r2SCAN+rVV10 gives cubic ZnSe(110)/cubic CuBr(110) a work of separation of 0.72 J/m², a shortest distance across of 2.32 Å and an interface dipole of -0.11 eV.
r2SCAN+rVV10 gives hexagonal MoS$_2$(0001)/tetragonal MnO$_2$(110) a work of separation of 0.43 J/m², a shortest distance across of 3.01 Å and an interface dipole of -1.68 eV.
r2SCAN+rVV10 gives the Ga$_2$O$_3$(100) (β-gallia structure)–Ni(001) interface (remark: this method failed a lab check: a work of adhesion's change between two substrates) a work of separation of 1.15 J/m², a work of adhesion (at most twice the metal's surface energy) of 1.15 J/m² and a contact angle of 127 degrees.
r2SCAN+rVV10 predicts that tetragonal WSi$_2$(001)/orthorhombic PdSe$_2$(001) (remark: this method failed a lab check: work of separation) has a work of separation of 1.44 J/m².
r2SCAN+rVV10 predicts that cubic GeTe(111)/trigonal SnS$_2$(0001) has a work of separation of 0.28 J/m², a shortest distance across of 2.78 Å and an interface dipole of -0.55 eV.
r2SCAN+rVV10 gives cubic TiN(100)/cubic CaSe(100) (remark: this method failed a lab check: work of separation) a work of separation of 0.52 J/m².
r2SCAN+rVV10 predicts that cubic LaSe(100)/monoclinic La$_2$SiO$_5$(010) (remark: this method failed a lab check: work of separation) has a work of separation of 0.93 J/m².
r2SCAN+rVV10 predicts that hexagonal NbAu$_2$(10$\bar{1}$0)/hexagonal BaAg$_5$(10$\bar{1}$0) has a work of separation of 2.66 J/m², a shortest distance across of 2.76 Å and a contact potential of -0.15 eV.
r2SCAN+rVV10 gives tetragonal ZnGeAs$_2$(101)/α-Li$_2$O(111) a work of separation of 0.36 J/m², a shortest distance across of 1.97 Å and an interface dipole of 1.44 eV.
r2SCAN+rVV10 gives Rh(001) on Pt2Si(100) (ThH2 structure) (remark: this method failed its lab check) a work of separation of 3.98 J/m², a work of adhesion (at most twice the metal's surface energy) of 3.98 J/m² and a contact angle of 73 degrees.
r2SCAN+rVV10 predicts that tetragonal Mo$_5$Si$_3$(101)/tetragonal TiAl$_3$(112) has a work of separation of 3.71 J/m², a shortest distance across of 2.54 Å and a contact potential of 0.20 eV.
r2SCAN+rVV10 gives I41/a SrWO4(101) on P63/mmc CaIn2P2(0001) a work of separation of 0.53 J/m², a shortest distance across of 2.27 Å and an interface dipole of -1.93 eV.
r2SCAN+rVV10 gives antiferroelectric PbZrO$_3$(100)/rhombohedral Ba$_3$Nb$_2$O$_8$(01$\bar{1}$2) a work of separation of 1.03 J/m², a shortest distance across of 2.05 Å and an interface dipole of -0.05 eV.
r2SCAN+rVV10 predicts that InSe(0001) (P$\bar{6}$m2)/cubic CaO(100) has a work of separation of 0.35 J/m², a shortest distance across of 3.19 Å and an interface dipole of 0.27 eV.
r2SCAN+rVV10 predicts that orthorhombic Cs$_2$S$_3$(010)/chalcopyrite CaGeN$_2$(001) has a work of separation of 0.62 J/m², a shortest distance across of 2.50 Å and an interface dipole of -2.20 eV.
r2SCAN+rVV10 gives Fd-3m LaNi2(100) on Fd-3m SrPd2(100) a work of separation of 2.41 J/m², a shortest distance across of 2.63 Å and a contact potential of -1.30 eV.
r2SCAN+rVV10 gives hexagonal AuSn(10$\bar{1}$0)/tetragonal Sr$_3$Ti$_2$O$_7$(001) (remark: this method failed a lab check: work of separation) a work of separation of 0.75 J/m².
r2SCAN+rVV10 predicts that tetragonal Pt$_2$Si(112)/tetragonal WO$_3$(001) (remark: this method failed a lab check: work of separation) has a work of separation of 0.64 J/m².
r2SCAN+rVV10 predicts that cubic HfO$_2$(110)/cubic Ca$_3$BiN(110) has a work of separation of 1.18 J/m², a shortest distance across of 2.25 Å and an interface dipole of 0.43 eV.
r2SCAN+rVV10 predicts that tetragonal Mn$_2$Au(001)/cubic ThN(100) has a work of separation of 2.29 J/m², a shortest distance across of 2.77 Å and a contact potential of 2.23 eV.
r2SCAN+rVV10 predicts that tetragonal Ag$_2$BaGeS$_4$(001)/cubic Xe(100) has a work of separation of 0.13 J/m², a shortest distance across of 3.88 Å and an interface dipole of 0.17 eV.
r2SCAN+rVV10 predicts that P-3m1 NiTe2(0001) on Pnma SrNbO3(010) has a work of separation of 1.34 J/m², a shortest distance across of 3.23 Å and a contact potential of 2.43 eV.
r2SCAN+rVV10 gives tetragonal Pb$_2$ZrTiO$_6$(110) [perovskite (100)]/chalcopyrite MgGeAs$_2$(001) a work of separation of 1.09 J/m², a shortest distance across of 2.00 Å and an interface dipole of -1.28 eV.
r2SCAN+rVV10 predicts that rhombohedral NiS(11$\bar{2}$0)/tetragonal TiGa$_3$(112) has a work of separation of 2.19 J/m², a shortest distance across of 2.30 Å and a contact potential of 1.47 eV.